Computed values

1. 6-atom Ag cluster on Ru(0001), with a full layer of H in fcc hollows, most stable 3D or vertical isomer: r2SCAN+rVV10 shortest Ag-Ag distance in the cluster 2.69 Å, nearest-neighbour distance to surface H 2.04 Å, Q_Bader of the cluster 0.72 e, ms of the cluster (Hirshfeld, net) 0.0 μ_B, cluster adhesion energy referenced to the unrelaxed gas-phase cluster in its supported shape (positive means bound) 6.12 eV